## Al8Ga4PtPdLa2 (I4/mmm, no. 139)
rMS-RPBEl results
remark: doubtful: the cell isn't fully relaxed
electronic density of states near the Fermi level (within about 0.4 eV): 0.221 states/eV per atom
enthalpy of mixing ΔH_mix from the P4/mmm end members LaPdGa2Al4 and LaPtGa2Al4: 1.611 meV atom⁻¹

## BiSc4Se2 (P21/m, no. 11), Sb at the Bi position, on 1 of 4 sublattice sites
optB88-vdW results
electronic density of states near the Fermi level (within about 0.4 eV): 0.696 states/eV per atom

## ordered TaW0.5Mo0.5P2 (P-6m2, no. 187), Zr at the Ta position, on 1 of 8 sublattice sites
HISS results
electronic density of states near the Fermi level (within about 0.4 eV): 0.324 states/eV per atom

## infinite-layer SrCuO2 (P4/mmm), Ir substituting for Sr, 1 in 8
PBEsol results
electronic density of states near the Fermi level (within about 0.4 eV): 0.160 states/eV per atom

## Pt7Sc (Fm-3m, no. 225), Au at the Pt position (next to 10 Pt and 2 Sc), on 1 of 28 sublattice sites
rev-vdW-DF2 results
electronic density of states near the Fermi level (within about 0.4 eV): 0.943 states/eV per atom

## La2Rh4AlGe3 (P-4m2), neutral Al-on-La antisite, 40-atom cell
HISS results
electronic density of states near the Fermi level (within about 0.4 eV): 0.400 states/eV per atom

## Cr3TiTa2P3 (Amm2, no. 38)
rMS-RPBEl results
electronic density of states near the Fermi level (within about 0.4 eV): 0.409 states/eV per atom
enthalpy of mixing ΔH_mix from the P-62m end members TaCrP and TiCrP: -27.92 meV atom⁻¹

## Au3Ag7In2 (P3m1)
SG4 results
electronic density of states near the Fermi level (within about 0.4 eV): 0.326 states/eV per atom

## RhIrLa2P2O2 (P-4m2, no. 115), neutral O vacancy defect (site 1 of 2), supercell size: 32 atoms
BEEF-vdW results
electronic density of states near the Fermi level (within about 0.4 eV): 0.535 states/eV per atom

## stannite SnFeCu2S4, Cd at the Cu position, on 1 of 8 sublattice sites
PBEsol results
remark: not the ground state; doubtful: the moment doesn't fit the electron count, so bands are partly filled on this k-mesh
electronic density of states near the Fermi level (within about 0.4 eV): 0.402 states/eV per atom
spin polarization ratio near the Fermi energy: -49.36 %
total spin moment per cell: 14.51 Bohr magnetons
maximum spin magnetic moment on a single atom: 2.881 Bohr magnetons

## Zr5TiN6 (P-3m1), neutral N vacancy (site 1 of 3), 36-atom cell
PBEsol results
electronic density of states near the Fermi level (within about 0.4 eV): 0.355 states/eV per atom

## PdRhTi4 (P4/mmm, no. 123)
mBEEF results
electronic density of states near the Fermi level (within about 0.4 eV): 0.652 states/eV per atom

## Pt5GaAs (P4/mmm), neutral Pt-on-As antisite, 28-atom cell
r2SCAN+D3(BJ)-ATM results
electronic density of states near the Fermi level (within about 0.4 eV): 0.478 states/eV per atom

## RuCu4Al10 (I4/mmm)
r2SCAN results
electronic density of states near the Fermi level (within about 0.4 eV): 0.353 states/eV per atom

## Al2PtRh (Cmmm, no. 65), neutral Al on the Pt site, supercell size: 32 atoms
HSE06 results
electronic density of states near the Fermi level (within about 0.4 eV): 0.231 states/eV per atom

## Ta2RuAl3 (P63/mmc)
PBEsol results
electronic density of states near the Fermi level (within about 0.4 eV): 0.643 states/eV per atom

## Ga2Ag3Au8 (Cmmm, no. 65), neutral Ag vacancy defect (12-fold site), supercell size: 26 atoms
PBEsol results
electronic density of states near the Fermi level (within about 0.4 eV): 0.305 states/eV per atom

## WVTiSi6 (P2, no. 3), neutral Ti vacancy defect, supercell size: 36 atoms
HSE06 results
electronic density of states near the Fermi level (within about 0.4 eV): 0.245 states/eV per atom

## C15 TaCo2 (Fd-3m), Ti substituting for Co, 1 in 16
r2SCAN results
electronic density of states near the Fermi level (within about 0.4 eV): 1.026 states/eV per atom
spin polarization ratio near the Fermi energy: 0.28 %
total spin moment per cell: 23.27 Bohr magnetons
maximum spin magnetic moment on a single atom: 1.516 Bohr magnetons

## Pd4Sc5Si6 (Immm, no. 71)
HSE03 results
electronic density of states near the Fermi level (within about 0.4 eV): 0.239 states/eV per atom

## D019 Ir3Mo, Nb at the Mo position, with 16.7% niobium
HSE06 results
electronic density of states near the Fermi level (within about 0.4 eV): 0.446 states/eV per atom

## BiLa6As3Te2 (P-1, no. 2), neutral Te on the As site (site 2 of 2), supercell size: 36 atoms
HSE06 results
electronic density of states near the Fermi level (within about 0.4 eV): 0.332 states/eV per atom

## InPdCa2 (P4/mmm, no. 123), Pb at the In position, on 1 of 8 sublattice sites
r2SCAN+SOC results
electronic density of states near the Fermi level (within about 0.4 eV): 0.473 states/eV per atom

## Rh2CrSe4 (P-1, no. 2), Ir at the Rh position, on 1 of 8 sublattice sites
r2SCAN results
electronic density of states near the Fermi level (within about 0.4 eV): 0.340 states/eV per atom
total spin moment per cell: 0.043 Bohr magnetons
maximum spin magnetic moment on a single atom: 3.378 Bohr magnetons